Q: What does DFT (r2SCAN) give for cleavage along the (110) plane of elemental silicon (space group Fd-3m, #227) (cleaved between atomic layers spaced 1.92 Å apart)?
A: The tensile stress across the cleavage plane when rigidly opened by 1.05 Å is 23.6 GPa, the tensile stress across the cleavage plane when rigidly opened by 1.4 Å is 18.4 GPa, the tensile stress across the cleavage plane when rigidly opened by 1.9 Å is 7.13 GPa, the tensile stress across the cleavage plane when rigidly opened by 2.6 Å is 1.71 GPa and the tensile stress across the cleavage plane when rigidly opened by 3.6 Å is 0.28 GPa.

Task: estimate the transition-state theory on rev-vdW-DF2//r²SCAN+rVV10 result for trimethylaluminium adsorbed on a full inhibitor layer of bis(dimethylamino)dimethylsilane (bound by SiMe2(NMe2)2 → SiC4H12N* + C2H6N*; 1.3 per nm²) on clean W(110) (1.48 nm² of surface per supercell) (remark: not checked against measurements; with estimated vibrations).
Answer: activation energy for molecular desorption from the Arrhenius equation at 250 °C 0.34 eV, base-10 logarithm of the rate constant for desorption of the intact molecule in s⁻¹ at 150 °C 11.8 and base-10 logarithm of the rate constant for desorption of the intact molecule in s⁻¹ at 250 °C 12.6

Q: What does HSE06 ΔSCF on r²SCAN+rVV10 geometries give for a surface Ti atom (bonded to 5 O, and to Cl of the adsorbate; 1.6 Å below the adsorbate-free surface's top heavy atom) beside the adsorbed product of the step O-H* + TiCl4 → O-TiCl3* + HCl on hydroxylated anatase TiO2(001), with 4.7 terminal OH per nm² (coverage 0.78 per nm²) (remark: its lab check passed, but had no case like this; the real surface's full reconstruction is left out; the product may have lower forms; less sure for a transition metal in a compound)?
A: The Ti 2p3/2 relative binding energy (substrate line set to zero) is -0.11 eV.

Q: What does HSE06-D3(BJ)//r²SCAN+rVV10 give for the reaction O-H* + AlMe2(OiPr) → O-AlMe2* + iPrOH (AlMe2(OiPr) = isopropoxodimethylaluminium) at a full inhibitor layer of bis(dimethylamino)dimethylsilane (bound by SiMe2(NMe2)2 + H* → SiC4H12N* + C2H7N; 1.8 per nm²), less one molecule per cell, on a-Al2O3 with an OH site density of 7.2 sites/nm² (1.11 nm² of surface per supercell) (remark: not checked against measurements; one patch of a glass that a learned potential made; the slab has a lower form)?
A: The ΔE‡ relative to the separated reactants is -1.65 eV, the activation barrier from the adsorbed state is 0.89 eV, the transition-state energy difference between the inhibited and uninhibited surfaces (inhibited − uninhibited, each at its best site) is 0.76 eV, the E(adsorbed products) − E(separated reactants) is -2.17 eV and the overall reaction energy, separated reactants to separated products is -1.20 eV.